With LDA, we obtain for a 5-layer stack of WSe2 in AbA BcB CaC BcB AbA stacking (atomic planes listed from the bottom, A/B/C for anions and a/b/c for cations) (remark: not checked against measurements) a Δz between the facing atomic planes of layers 1 and 2 (bottom layer = 1) of 3.078 Å, a Δz between the facing atomic planes of layers 2 and 3 (bottom layer = 1) of 3.085 Å, a Δz between the facing atomic planes of layers 3 and 4 (bottom layer = 1) of 3.085 Å and a Δz between the facing atomic planes of layers 4 and 5 (bottom layer = 1) of 3.078 Å.
With LDA, we obtain for 4-layer WS2 with AbA BcB AbA BcB stacking (atomic planes listed from the bottom, A/B/C for anions and a/b/c for cations) (remark: not checked against measurements) a Δz between the facing atomic planes of layers 1 and 2 (bottom layer = 1) of 2.936 Å, a Δz between the facing atomic planes of layers 2 and 3 (bottom layer = 1) of 2.941 Å and a Δz between the facing atomic planes of layers 3 and 4 (bottom layer = 1) of 2.938 Å.
Calculations on a 3-layer stack of MoS2 in AbA CaC AcA stacking (sites lettered from the bottom, anions in capitals) with rev-vdW-DF2 (remark: not checked against measurements) yield a Δz between the facing atomic planes of layers 1 and 2 (bottom layer = 1) of 3.019 Å and a Δz between the facing atomic planes of layers 2 and 3 (bottom layer = 1) of 3.043 Å.
With LDA, we obtain for a stack of WS2, MoS2 and WS2 (bottom to top) in AbA BcB AbA stacking (sites lettered from the bottom, anions in capitals, strained to a common lattice) (remark: not checked against measurements) a Δz between the facing atomic planes of layers 1 and 2 (bottom layer = 1) of 2.910 Å and a Δz between the facing atomic planes of layers 2 and 3 (bottom layer = 1) of 2.910 Å.
With optB86b-vdW, we obtain for 3L MoSe2 (AbA BaB AbA) (atomic planes listed from the bottom, A/B/C for anions and a/b/c for cations) (remark: not checked against measurements) a Δz between the facing atomic planes of layers 1 and 2 (bottom layer = 1) of 3.174 Å and a Δz between the facing atomic planes of layers 2 and 3 (bottom layer = 1) of 3.174 Å.
With rev-vdW-DF2, we obtain for a 4-layer stack of InSe in AbbA BccB AbbA BaaB stacking (atomic planes listed from the bottom, A/B/C for anions and a/b/c for cations) (remark: not checked against measurements) a Δz between the facing atomic planes of layers 1 and 2 (bottom layer = 1) of 3.008 Å, a Δz between the facing atomic planes of layers 2 and 3 (bottom layer = 1) of 3.004 Å and a Δz between the facing atomic planes of layers 3 and 4 (bottom layer = 1) of 3.079 Å.
Calculations on a 4-layer stack of BN in Ab Ca Ac Cb stacking (atomic planes listed from the bottom, A/B/C for anions and a/b/c for cations) with rev-vdW-DF2 (remark: not checked against measurements) yield a Δz between the facing atomic planes of layers 1 and 2 (bottom layer = 1) of 3.269 Å, a Δz between the facing atomic planes of layers 2 and 3 (bottom layer = 1) of 3.273 Å and a Δz between the facing atomic planes of layers 3 and 4 (bottom layer = 1) of 3.269 Å.
With rev-vdW-DF2, we obtain for a stack of α-In2Se3-type Ga2Se3 (fourfold side down), α-In2Se3-type Ga2Se3 (fourfold side up) and α-In2Se3-type Ga2Se3 (fourfold side down) (bottom to top) in AbBcA BcAaB AbBcA stacking (atomic planes listed from the bottom, A/B/C for anions and a/b/c for cations) (remark: not checked against measurements) a Δz between the facing atomic planes of layers 1 and 2 (bottom layer = 1) of 3.027 Å and a Δz between the facing atomic planes of layers 2 and 3 (bottom layer = 1) of 3.252 Å.
Calculations on a 3-layer stack of H-MoTe2 in AbA BcB AbA stacking (atomic planes listed from the bottom, A/B/C for anions and a/b/c for cations) with LDA (remark: not checked against measurements) yield a Δz between the facing atomic planes of layers 1 and 2 (bottom layer = 1) of 3.332 Å and a Δz between the facing atomic planes of layers 2 and 3 (bottom layer = 1) of 3.332 Å.
Calculations on a stack of MoSe2, MoSe2 and WSe2 (bottom to top) in AbA CaC BcB stacking (stacking notation starts at the bottom, capitals mark anions, common in-plane lattice imposed on the layers) with rev-vdW-DF2 (remark: not checked against measurements) yield a Δz between the facing atomic planes of layers 1 and 2 (bottom layer = 1) of 3.155 Å and a Δz between the facing atomic planes of layers 2 and 3 (bottom layer = 1) of 3.167 Å.
With optB86b-vdW, we obtain for a 4-layer stack of GaSe in AbbA BccB AbbA BccB stacking (sites lettered from the bottom, anions in capitals) (remark: not checked against measurements) a Δz between the facing atomic planes of layers 1 and 2 (bottom layer = 1) of 3.212 Å, a Δz between the facing atomic planes of layers 2 and 3 (bottom layer = 1) of 3.209 Å and a Δz between the facing atomic planes of layers 3 and 4 (bottom layer = 1) of 3.213 Å.
With LDA, we obtain for a 3-layer stack of α-In2Se3 (fourfold side down) in AbBcA CbBaC AbBcA stacking (atomic planes listed from the bottom, A/B/C for anions and a/b/c for cations) (remark: not checked against measurements; rough, as the gap is nearly or fully closed) a Δz between the facing atomic planes of layers 1 and 2 (bottom layer = 1) of 2.826 Å and a Δz between the facing atomic planes of layers 2 and 3 (bottom layer = 1) of 2.821 Å.